Simulation summary

Formula & Symmetry & System & Theory & Result \\
\hline
As1 Ti1 V1 & P4/nmm, No. 129 & - & MACE-MPA-0 (machine-learned potential) & arithmetic mean of the Voigt and Reuss shear moduli 50.29 GPa; Hill-averaged Young's modulus 133.3 GPa; elastic modulus C11 209.0 GPa; elastic modulus C12 106.0 GPa; elastic modulus C13 87.34 GPa; elastic modulus C33 174.5 GPa \\
MnRe3Ga4Si4 & I4mm & - & PBEsol & arithmetic mean of the Voigt and Reuss shear moduli 150.0 GPa; Hill-averaged Young's modulus 362.5 GPa; highest Gamma-point phonon wavenumber of the calculated cell 444.0 1/cm; ΔH_mix relative to ReGaSi (P4/nmm) and MnGaSi (P4/nmm) 17.04 meV atom⁻¹; Hill-averaged Poisson ratio 0.209; speed of sound (longitudinal, polycrystalline) 6.224 km/s \\
Ag1 Pt1 Ti4 & P4/mmm, No. 123 & - & MACE-MPA-0 (machine-learned potential) & arithmetic mean of the Voigt and Reuss shear moduli 51.93 GPa; Hill-averaged Young's modulus 138.6 GPa; elastic modulus C11 194.1 GPa; elastic modulus C12 106.7 GPa; elastic modulus C13 125.7 GPa; elastic modulus C33 155.5 GPa \\
ordered InP0.6As0.4 & Imm2, No. 44 & - & GFN1-xTB (tight binding) & arithmetic mean of the Voigt and Reuss shear moduli 20.36 GPa; Hill-averaged Young's modulus 55.01 GPa; Hill-averaged Poisson ratio 0.351; hardness (Vickers, empirical estimate) 3.074 GPa; speed of sound (longitudinal, polycrystalline) 4.210 km/s; aggregate shear-wave velocity V_S 2.018 km/s \\
Ag1 Ir2 Sn2 & P-3m1, No. 164 & - & MACE-MPA-0 (machine-learned potential) & arithmetic mean of the Voigt and Reuss shear moduli 33.91 GPa; Hill-averaged Young's modulus 93.19 GPa; elastic modulus C11 159.6 GPa; elastic modulus C12 102.6 GPa; elastic modulus C13 92.31 GPa; elastic modulus C33 227.1 GPa \\
rock-salt BaTe & Fm-3m, No. 225 & - & PBEsol & arithmetic mean of the Voigt and Reuss shear moduli 17.88 GPa; Hill-averaged Young's modulus 45.27 GPa; elastic modulus C11 78.77 GPa; elastic modulus C12 8.98 GPa; elastic modulus C44 11.03 GPa; Hill-averaged Poisson ratio 0.266 \\
MgZn5SSe5 & Pm & - & MACE-MPA-0+D3(BJ) (machine-learned potential) & arithmetic mean of the Voigt and Reuss shear moduli 24.74 GPa; Hill-averaged Young's modulus 65.70 GPa; Hill-averaged Poisson ratio 0.328; speed of sound (longitudinal, polycrystalline) 4.520 km/s; aggregate shear-wave velocity V_S 2.287 km/s; Debye temperature from elastic constants 269.3 K \\
C1 In2 S1 & P-4m2, No. 115 & - & PET-OMAD-S+D3(BJ) (machine-learned potential) & arithmetic mean of the Voigt and Reuss shear moduli 34.45 GPa; Hill-averaged Young's modulus 91.17 GPa; elastic modulus C11 161.4 GPa; elastic modulus C12 29.24 GPa; elastic modulus C13 65.44 GPa; elastic modulus C33 129.7 GPa \\
Ga1 Ti6 Zn1 & Pm-3, No. 200 & - & PET-OMAD-S (machine-learned potential) & arithmetic mean of the Voigt and Reuss shear moduli 57.70 GPa; Hill-averaged Young's modulus 148.0 GPa; elastic modulus C11 206.7 GPa; elastic modulus C12 66.89 GPa; elastic modulus C44 50.73 GPa; Hill-averaged Poisson ratio 0.283 \\
Br3 H3 Hf3 S2 Te1 & Cm, No. 8 & - & MACE-MPA-0+D3(BJ) (machine-learned potential) & arithmetic mean of the Voigt and Reuss shear moduli 31.64 GPa; Hill-averaged Young's modulus 80.28 GPa; highest Gamma-point phonon wavenumber of the calculated cell 1213 1/cm; ΔH_mix relative to HfSHBr (R3m) and HfTeHBr (R3m) 7.624 meV atom⁻¹; Hill-averaged Poisson ratio 0.269 \\
F1 Ga1 K2 O2 & P-3m1, No. 164 & - & PBEsol & arithmetic mean of the Voigt and Reuss shear moduli 38.32 GPa; Hill-averaged Young's modulus 100.4 GPa; elastic modulus C11 129.7 GPa; elastic modulus C12 80.33 GPa; elastic modulus C13 46.24 GPa \\
K4ZnBiSb & R3m & - & PET-OMAD-S (machine-learned potential) & arithmetic mean of the Voigt and Reuss shear moduli 5.70 GPa; Hill-averaged Young's modulus 14.83 GPa; highest Gamma-point phonon wavenumber of the calculated cell 269.8 1/cm; ΔH_mix relative to K4ZnSb2 (R-3m) and K4ZnBi2 (R-3m) 0.156 meV atom⁻¹; Hill-averaged Poisson ratio 0.300 \\
Be3 S3 Se1 Zn1 & R3m, No. 160 & - & PET-MAD-S 1.6+D3(BJ) (machine-learned potential) & arithmetic mean of the Voigt and Reuss shear moduli 52.47 GPa; Hill-averaged Young's modulus 130.9 GPa; elastic modulus C11 159.1 GPa; elastic modulus C12 47.11 GPa; elastic modulus C13 43.29 GPa; elastic modulus C33 194.1 GPa \\
ZnCdC2N4 & R-3m & 1 + 1 superlattice & PET-OMat-S (machine-learned potential) & arithmetic mean of the Voigt and Reuss shear moduli 24.88 GPa; Hill-averaged Young's modulus 68.66 GPa; elastic modulus C11 106.7 GPa; elastic modulus C12 68.88 GPa; elastic modulus C13 73.08 GPa; elastic modulus C33 288.9 GPa \\
Al4 As3 In2 Sb3 & P3m1, No. 156 & - & PBEsol & arithmetic mean of the Voigt and Reuss shear moduli 25.21 GPa; Hill-averaged Young's modulus 65.54 GPa; elastic modulus C11 87.75 GPa; elastic modulus C12 40.35 GPa; elastic modulus C13 31.26 GPa; elastic modulus C33 111.3 GPa \\
ordered Sn0.5Ge0.5Se0.5Te0.5 & P4mm, No. 99 & - & SOGGA11 & arithmetic mean of the Voigt and Reuss shear moduli 28.48 GPa; Hill-averaged Young's modulus 72.46 GPa; elastic modulus C11 113.3 GPa; elastic modulus C12 77.09 GPa; elastic modulus C13 -2.54 GPa; elastic modulus C33 118.8 GPa \\
Cd1 Mg1 O7 V2 & C2, No. 5 & - & PBEsol & arithmetic mean of the Voigt and Reuss shear moduli 29.38 GPa; Hill-averaged Young's modulus 79.88 GPa; highest Gamma-point phonon wavenumber of the calculated cell 919.6 1/cm; ΔH_mix relative to Cd2V2O7 (C2/m) and Mg2V2O7 (C2/m) 1.727 meV atom⁻¹; Hill-averaged Poisson ratio 0.359; speed of sound (longitudinal, polycrystalline) 5.737 km/s \\
Al4 As4 B1 Sb1 & Imm2, No. 44 & - & PET-OMAD-S (machine-learned potential) & arithmetic mean of the Voigt and Reuss shear moduli 36.44 GPa; Hill-averaged Young's modulus 93.23 GPa; Hill-averaged Poisson ratio 0.279; hardness (Vickers, empirical estimate) 5.502 GPa; speed of sound (longitudinal, polycrystalline) 5.401 km/s; aggregate shear-wave velocity V_S 2.989 km/s \\
Ru5 V2 W1 & Fmm2, No. 42 & - & PET-OMAD-S (machine-learned potential) & arithmetic mean of the Voigt and Reuss shear moduli 99.69 GPa; Hill-averaged Young's modulus 267.1 GPa; Hill-averaged Poisson ratio 0.340; speed of sound (longitudinal, polycrystalline) 5.831 km/s; aggregate shear-wave velocity V_S 2.873 km/s; Debye temperature from elastic constants 402.4 K \\
ordered Cs0.75K0.25AgO & P1, No. 1 & - & PBEsol & arithmetic mean of the Voigt and Reuss shear moduli 6.24 GPa; Hill-averaged Young's modulus 17.13 GPa; Hill-averaged Poisson ratio 0.373; speed of sound (longitudinal, polycrystalline) 2.591 km/s; aggregate shear-wave velocity V_S 1.167 km/s \\
In2 S2 Se1 & R-3m, No. 166 & - & LDA & arithmetic mean of the Voigt and Reuss shear moduli 25.63 GPa; Hill-averaged Young's modulus 64.79 GPa; elastic modulus C11 124.2 GPa; elastic modulus C12 45.11 GPa; elastic modulus C13 24.04 GPa; elastic modulus C33 42.83 GPa \\
ordered CdAs1.25P0.75 & P2, No. 3 & - & PBEsol & arithmetic mean of the Voigt and Reuss shear moduli 23.11 GPa; Hill-averaged Young's modulus 59.72 GPa; highest Gamma-point phonon wavenumber of the calculated cell 368.2 1/cm; ΔH_mix relative to CdAs2 (I4122) and CdP2 (I4122) 17.61 meV atom⁻¹; Hill-averaged Poisson ratio 0.292; speed of sound (longitudinal, polycrystalline) 3.819 km/s \\
Ag2 Cd1 Ge1 Se3 Te1 & Cm, No. 8 & - & PET-OMat-S (machine-learned potential) & arithmetic mean of the Voigt and Reuss shear moduli 13.73 GPa; Hill-averaged Young's modulus 37.19 GPa; Hill-averaged Poisson ratio 0.354; speed of sound (longitudinal, polycrystalline) 3.318 km/s; aggregate shear-wave velocity V_S 1.575 km/s; Debye temperature from elastic constants 172.3 K \\
Ga2 O5 Pb2 & Ima2, No. 46 & - & MACE-MPA-0+D3(BJ) (machine-learned potential) & arithmetic mean of the Voigt and Reuss shear moduli 38.71 GPa; Hill-averaged Young's modulus 103.8 GPa; highest Gamma-point phonon wavenumber of the calculated cell 728.3 1/cm; Hill-averaged Poisson ratio 0.341; speed of sound (longitudinal, polycrystalline) 4.379 km/s; aggregate shear-wave velocity V_S 2.152 km/s \\